{"compound": "polar orthorhombic (Pca21) ZrO2 with Sc on 3.12% of the cation sites and Cl on 1.56% of the anion sites", "system": "stress-free, one quasi-random Zr31ScO63Cl cell, uniform polarization reversal with the polar and spacer layers swapping roles", "method": "r2SCAN+rVV10", "remark": "the band's highest image may be no saddle; another path to the same state is lower", "volume per cation site (TS) [Å3]": 36.85, "calculated Eg (at the transition state) [eV]": 4.9}
{"compound": "Be/Hf co-substituted wurtzite GaN with cation-site fractions of 8.33% Be and 8.33% Hf", "system": "zero stress, one Ga40Be4Hf4N48 special quasirandom structure (SQS)", "method": "r2SCAN+rVV10", "volume per cation site [Å3]": 22.60, "axial ratio c/a": 1.616, "ū (cell-averaged internal parameter)": 0.3789}
{"compound": "zb-AlN:Fe with Fe on 8.33% of cation sites", "system": "zero stress, one Al44Fe4N48 special quasirandom structure (SQS)", "method": "r2SCAN+rVV10", "volume per cation site [Å3]": 20.99, "net cell spin moment with initial moments aligned parallel [Bohr magnetons]": 20}
{"compound": "antipolar orthorhombic (Pbca) Hf0.5Zr0.5O2 with Y on 12.5% of the cation sites and compensating vacancies on 3.12% of the O sites", "system": "clamped to the polar phase's (111) plane at 0% biaxial strain, in its own lowest orientation, one quasi-random Hf14Zr14Y4O62 cell", "method": "r2SCAN+rVV10", "volume per cation site [Å3]": 34.03, "half the trace of the in-plane stress tensor (tensile positive) [GPa]": -0.8}
{"compound": "oxygen-substituted layered hexagonal Al0.75Sc0.25N, held flat, with O on 6.25% of anion sites and charge-compensating vacancies on 2.08% of cation sites", "system": "in-plane lattice fixed to that of wurtzite (0001) at -3% biaxial strain, one Al35Sc12N45O3 special quasirandom structure", "method": "r2SCAN+rVV10", "volume per cation site [Å3]": 19.72, "axial ratio c/a": 1.493, "half the trace of the in-plane stress tensor (tensile positive) [GPa]": -45.7}
{"compound": "Y/P co-substituted Pca2₁ Hf0.5Zr0.5O2 (Y on 6.25% of cation sites, P on 6.25% of cation sites)", "system": "zero stress, one Hf14Zr14Y2P2O64 special quasirandom structure (SQS)", "method": "r2SCAN+rVV10", "volume per cation site [Å3]": 33.99, "average polar anion displacement relative to the fluorite structure [angstrom]": 0.247}
{"compound": "GaN with dual cation substitution by Zn (16.7%) and Hf (16.7%) in the layered-hexagonal (h-BN-type) phase, layers held planar", "system": "in-plane lattice fixed to that of wurtzite (0001) at +2% biaxial strain, one Ga32Zn8Hf8N48 special quasirandom structure", "method": "r2SCAN+rVV10", "volume per cation site [Å3]": 23.06, "axial ratio c/a": 1.450, "half the trace of the in-plane stress tensor (tensile positive) [GPa]": -7.9}
{"compound": "polar orthorhombic (Pca21) Hf0.5Zr0.5O2 with Mg on 3.12% of the cation sites and compensating vacancies on 1.56% of the O sites", "system": "clamped to the polar phase's (001) plane at +3% biaxial strain, in its own lowest orientation, one quasi-random Zr16Hf15MgO63 cell", "method": "r2SCAN+rVV10", "volume per cation site [Å3]": 34.69, "half the trace of the in-plane stress tensor (tensile positive) [GPa]": 8.5}
{"compound": "(Si, Ce):ZrO2, antipolar orthorhombic Pbca, Si/(all cations) = 3.12%, Ce/(all cations) = 3.12%", "system": "zero stress, one Zr30SiCeO64 special quasirandom structure (SQS)", "method": "r2SCAN+rVV10", "volume per cation site [Å3]": 33.68}
{"compound": "lithium-substituted bulk ZnO in the graphite-like hexagonal phase (sheets held planar, 4.17% of cations substituted, compensated by removing 2.08% of the oxygen)", "system": "zero stress, one Zn46Li2O47 special quasirandom structure (SQS)", "method": "r2SCAN+rVV10", "volume per cation site [Å3]": 22.35, "axial ratio c/a": 1.289}
{"compound": "Y/W co-substituted Pca2₁ HfO2 (Y on 12.5% of cation sites, W on 6.25% of cation sites)", "system": "zero stress, one Hf26Y4W2O64 special quasirandom structure (SQS)", "method": "r2SCAN+rVV10", "volume per cation site [Å3]": 33.78, "average polar anion displacement relative to the fluorite structure [angstrom]": 0.271}
{"compound": "polar orthorhombic (Pca21) Hf0.5Zr0.5O2 with Be on 3.12% of the cation sites and compensating vacancies on 1.56% of the O sites", "system": "(001) film at 0% biaxial strain, one quasi-random Zr16Hf15BeO63 cell, uniform polarization reversal with oxygen crossing the cation planes, through Pbcm", "method": "r2SCAN+rVV10", "volume per cation site (TS) [Å3]": 32.80, "calculated Eg (at the transition state) [eV]": 4.0}
{"compound": "polar orthorhombic (Pca21) Hf0.5Zr0.5O2 with La on 12.5% of the cation sites and compensating vacancies on 3.12% of the O sites", "system": "(111) film, 0% biaxial strain, one Hf14Zr14La4O62 SQS, lowest-barrier unconstrained switching path found, 32 f.u.", "method": "r2SCAN+rVV10", "remark": "the saddle is unconfirmed", "volume per cation site (TS) [Å3]": 34.82, "calculated Eg (at the transition state) [eV]": 4.1}
{"compound": "antipolar orthorhombic (Pbca) ZrO2 with N on 1.56% of the anion sites and F on 1.56% of the anion sites", "system": "fully relaxed Zr32O62NF supercell", "method": "r2SCAN+rVV10", "volume per cation site [Å3]": 33.74}
{"compound": "Zn/Zr co-substituted wurtzite AlN with cation-site fractions of 8.33% Zn and 8.33% Zr", "system": "(0001) layer under equibiaxial strain of +1%, one Al40Zn4Zr4N48 special quasi-random cell, domain-wall-free polarity inversion through the h-BN-like layered structure", "method": "r2SCAN+rVV10", "volume per cation site (TS) [Å3]": 19.84, "lattice parameter ratio c/a of the transition-state structure": 1.403, "calculated Eg (at the transition state) [eV]": 2.2}
{"compound": "polar orthorhombic (Pca21) HfO2 with Sc on 6.25% of the cation sites and compensating vacancies on 1.56% of the O sites", "system": "-1% biaxially strained (111) film, disorder represented by a single Hf30Sc2O63 SQS, concerted polarization flip via Pbcm as the oxygens pass between cations from one side of their plane to the other", "method": "r2SCAN+rVV10", "volume per cation site (TS) [Å3]": 32.27, "calculated Eg (at the transition state) [eV]": 3.8}
{"compound": "non-polar orthorhombic (Pbcn) HfO2 with Al on 6.25% of the cation sites and Nb on 6.25% of the cation sites", "system": "clamped to the polar phase's (001) plane at 0% biaxial strain, in its own lowest orientation, one quasi-random Hf28Al2Nb2O64 cell", "method": "r2SCAN+rVV10", "volume per cation site [Å3]": 36.29, "half the trace of the in-plane stress tensor (tensile positive) [GPa]": 6.6}